At the one-shot HSE06 on r2SCAN+rVV10 orbitals and geometries level, a substrate-free ZrO₂ film 6 cation layers thick, cut parallel to the (010) plane of the antipolar Pbca crystal (+3% biaxially strained bare slab, indexed to a 10.1 × 5.3 × 5.1 Å cell) (remark: not checked against measurements; it may have no barrier to the lower form; only metastable) shows an E_surf (mean of both faces, relative to the equally strained crystal) of 1.18 J m-2 and an energy relative to the unstrained bulk monoclinic (P21/c) phase of 469.2 meV per cation. According to PBEsol on r2SCAN+rVV10 geometries, a substrate-free HfO₂ film 6 cation layers thick, cut parallel to the (100) plane of the monoclinic P21/c crystal (under -3% biaxial strain, clean surfaces) (remark: not checked against measurements) has an E_surf (mean of both faces, relative to the equally strained crystal) of 1.91 J m-2, an energy relative to the unstrained bulk monoclinic (P21/c) phase of 588.6 meV per cation, a total energy of the uncleaved crystal at matching strain relative to that of undeformed monoclinic bulk (space group P21/c) of 81.2 meV per cation and a magnitude of the vacuum-level step across the film of 0.00 eV. At the r2SCAN on r2SCAN+rVV10 geometries level, a substrate-free Hf₀.₅Zr₀.₅O₂ film 8 cation layers thick, cut parallel to the (011) plane of the monoclinic P21/c crystal (Hf/Zr alternating plane by plane, ε_xx = ε_yy = +3%, unpassivated) (remark: not checked against measurements) shows an E_surf (mean of both faces, relative to the equally strained crystal) of 1.53 J m-2, an energy relative to the unstrained bulk monoclinic (P21/c) phase of 523.6 meV per cation, a total energy of the uncleaved crystal at matching strain relative to that of undeformed monoclinic bulk (space group P21/c) of 46.0 meV per cation and a magnitude of the vacuum-level step across the film of 0.07 eV. According to one-shot HSE06 on r2SCAN+rVV10 orbitals and geometries, the 12-cation-layer rutile (P42/mnm) TiO₂(001) slab in vacuum (no adsorbates) (remark: not checked against measurements) has an E_surf (mean of both faces) of 1.33 J m-2. According to one-shot HSE06 on r2SCAN+rVV10 orbitals and geometries, a free-standing (11-20) film of 6 cation layers cut from α (corundum, R-3c) Al2O3 (indexed on a 4.8 × 4.8 × 13.0 Å cell, with 1 × (O added as a peroxide) on each face per 36 Å² cell) (remark: not checked against measurements) has an E_surf (mean of both faces, relative to the crystal and free O2 at 0 K) of 2.30 J m-2, an energy with respect to the bulk α phase (corundum, R-3c) and gas-phase O₂ at 0 K of 424.5 meV per cation, an energy change on O₂ uptake by the bare film to form peroxide, per oxygen atom added (negative if favored) of 0.376 eV and an ionization energy shift with respect to the bare film (referenced to the bulk band edge, average of both faces) of 0.14 eV. At the RPBE//rev-vdW-DF2 level, CuAl(0 0 1) in C2/m (outer planes as cut: Cu/Cu/Al/AlCu at depths of 0.0/0.1/1.3/1.4 Å, axes: 12.1 × 4.1 × 6.9 Å) (remark: not checked against measurements) shows an E_surf (at mid-range chemical potentials) of 1.34 J m-2. At the GGA-PBEsol level, the crystal surface cut parallel to the (3 2 -1) plane of MoSi₂ (molybdenum disilicide) (C11b structure, unreconstructed, vicinal to (110), lowest-energy edge termination in PBEsol at midway chemical potentials, whose least coordinated atom is Si with 5 neighbours, stoichiometric) (remark: not checked against measurements) shows an E_surf of 2.58 J m-2. At the PBEsol on r2SCAN+rVV10 geometries level, a free-standing (01-11) film of 6 cation layers cut from hexagonal (P-3m1) La2O3 (bare slab, lateral cell dimensions optimized, areas based on the original cut, indices in the 3.9 × 3.9 × 6.1 Å basis) (remark: not checked against measurements) shows an E_surf (mean of both faces) of 0.68 J m-2, an energy relative to the bulk hexagonal (P-3m1) phase of 193.6 meV per cation and a magnitude of the vacuum-level step across the film of 0.00 eV. At the r2SCAN on r2SCAN+rVV10 geometries level, the 4-cation-layer rutile (P42/mnm) GeO₂(110) slab in vacuum (2×1 cell, with 2 × (O replaced by 2 F) on each face per 36 Å² cell) (remark: not checked against measurements) shows an E_surf (mean of both faces, relative to the crystal and free HF and H2O at 0 K) of -0.02 J m-2, an energy relative to the bulk rutile (P42/mnm) phase and free HF and H2O at 0 K of -6.4 meV per cation, an oxygen-to-fluorine substitution energy of the bare film per O replaced by 2 F (reactant HF, byproduct H₂O, negative if favorable) of -1.319 eV and a magnitude of the vacuum-level step across the film of 0.00 eV.